Calculated properties

[GGA-PBE] TaZrCu intermetallic in I4mm, no. 107 (remark: doubtful): mean Fermi speed = 3.040 10⁵ m/s
[GGA-PBEsol] Mn2SeTe in P-6m2, -3.6% uniaxial strain along [0001]: mean Fermi speed = 3.099 10⁵ m/s, highest spin moment of any atom = 3.616 μB, ΔE vs. the undeformed cell = 6.503 meV atom⁻¹, axial stress under uniaxial loading (tensile positive) = -2.580 GPa
[GGA-PBEsol] Li2ScTa intermetallic in Pmm2, no. 25, under uniaxial strain of +0.75% in the [100] direction: mean Fermi speed = 3.224 10⁵ m/s, ΔE vs. the undeformed cell = 0.191 meV atom⁻¹, axial stress under uniaxial loading (tensile positive) = 0.595 GPa
[optB88-vdW] full-Heusler TiCo2Sn: mean Fermi speed = 2.710 10⁵ m/s, polycrystalline shear modulus in the Voigt-Reuss-Hill approximation = 73.62 GPa, modulus of elasticity (Hill average) = 193.9 GPa, elastic modulus C11 = 248.4 GPa, elastic modulus C12 = 140.6 GPa, elastic modulus C44 = 90.66 GPa
[GGA-PBE] B2 IrAl: mean Fermi speed = 3.812 10⁵ m/s, polycrystalline shear modulus in the Voigt-Reuss-Hill approximation = 90.55 GPa, modulus of elasticity (Hill average) = 240.1 GPa, elastic modulus C11 = 303.3 GPa, elastic modulus C12 = 193.2 GPa, elastic modulus C44 = 126.4 GPa
[r²SCAN] In2NAs in R3m, no. 160 (remark: doubtful): mean Fermi speed = 3.629 10⁵ m/s
[r²SCAN] β-MgPd3 in Pm-3m, no. 221 (remark: doubtful): mean Fermi speed = 3.328 10⁵ m/s
[rev-vdW-DF2] zirconium nitride (ZrN) in P6_3/mmc, no. 194, biaxial ε_∥ = +2.25%, (10-10) plane (remark: doubtful): mean Fermi speed = 4.465 10⁵ m/s
[PBE+D3(BJ)] Bi2Zn intermetallic in I4/mmm, no. 139 (remark: doubtful): mean Fermi speed = 10.07 10⁵ m/s
[GGA-PBE] Ru2GeSi in P4/mmm, no. 123, biaxial ε_∥ = -2%, (110) plane (remark: doubtful): mean Fermi speed = 7.607 10⁵ m/s
[WC+SOC] simple cubic Sn: mean Fermi speed = 13.02 10⁵ m/s
[GGA-PBEsol] TaZrSi2 in R-3m, +2% biaxial strain in the (0001) plane (remark: doubtful): mean Fermi speed = 5.408 10⁵ m/s
[rSCAN] LiRhPtBi in F-43m, at 3 GPa: mean Fermi speed = 3.156 10⁵ m/s
[LAK] SnPb intermetallic in Fm-3m, no. 225 (remark: doubtful): mean Fermi speed = 13.76 10⁵ m/s
[LDA] tin copper oxide (SnCuO2) in P4mm, no. 99: mean Fermi speed = 3.436 10⁵ m/s
[LDA] PbSiGe2 in P3m1, no. 156, biaxial ε_∥ = +0.75%, (0001) plane (remark: doubtful): mean Fermi speed = 4.051 10⁵ m/s
[r²SCAN] L12 Au3Ni in Pm-3m, at 6 GPa: mean Fermi speed = 5.260 10⁵ m/s
[LAK] hafnium nitride (HfN) in P6_3/mmc, no. 194 (remark: doubtful): mean Fermi speed = 5.205 10⁵ m/s
[revPBE+D3(BJ)] Cu3Au-type AuAg3 (remark: doubtful): mean Fermi speed = 10.81 10⁵ m/s
[LDA] L12 TiPt3 in Pm-3m, no. 221: mean Fermi speed = 2.735 10⁵ m/s
[optB88-vdW] La3Zn intermetallic in Pm-3m, no. 221 (remark: doubtful): mean Fermi speed = 3.313 10⁵ m/s
[GGA-PBE] TaWC2 in R-3m, +1.2% uniaxial strain along [1-100]: mean Fermi speed = 7.172 10⁵ m/s, ΔE vs. the undeformed cell = 2.233 meV atom⁻¹, axial stress under uniaxial loading (tensile positive) = 5.314 GPa
[GGA-PBE] NaCl-type SnP (remark: doubtful): mean Fermi speed = 13.73 10⁵ m/s, energy difference ΔE with respect to the I4mm phase = 0.45 meV atom⁻¹
[r²SCAN] SbSe3 in P4/mmm, no. 123 (remark: doubtful): mean Fermi speed = 10.76 10⁵ m/s
[revPBE] PtFe3 intermetallic in P4/mmm, no. 123 (remark: doubtful): mean Fermi speed = 2.715 10⁵ m/s
[LDA] In2AsSb in Pmm2 (remark: doubtful): mean Fermi speed = 10.15 10⁵ m/s
[r²SCAN] Pb2CGe in P-6m2 (remark: doubtful): mean Fermi speed = 4.674 10⁵ m/s
[GGA-PBE] CuAl intermetallic in R-3m, no. 166 (remark: doubtful): mean Fermi speed = 8.970 10⁵ m/s
[GGA-PBEsol] hafnium molybdenum nitride (HfMoN2) in P-3m1, no. 164: mean Fermi speed = 3.828 10⁵ m/s
[LDA] CrB-type CaSi, 8 GPa (remark: doubtful): mean Fermi speed = 3.366 10⁵ m/s
[WC] ZnMg intermetallic in P4/mmm, no. 123 (remark: doubtful): mean Fermi speed = 11.85 10⁵ m/s
[vdW-DF-C09] 1T-GeSe2 in P-3m1, no. 164, cell parameters taken from SnSe2: mean Fermi speed = 3.988 10⁵ m/s